First-principles data

As2S2Se [R-3m]
functional: rVV10
mean electron mass: 0.15 m_e

YZnAsO [R-3m]
functional: PBEsol
mean electron mass: 0.34 m_e

Fr2GeCl4 [I4/mmm]
functional: HISS
mean electron mass: 0.29 m_e

Mg2Zn5S7 [R3m]
functional: r²SCAN
mean electron mass: 0.21 m_e

trigonal ordered Sc0.5In0.25Al0.25N [#156]
functional: PBEsol
mean electron mass: 0.30 m_e

orthorhombic ordered Mg0.75Zn0.25Se [#38]
functional: HLE17
mean electron mass: 0.26 m_e

hexagonal Au1 Ir1 O2 [#194]
functional: r2SCAN+SOC
mean electron mass: 0.70 m_e

monoclinic Li2 Se3 Si1 [#9]
functional: r2SCAN+D3(BJ)-ATM
remark: doubtful
mean electron mass: 1.25 m_e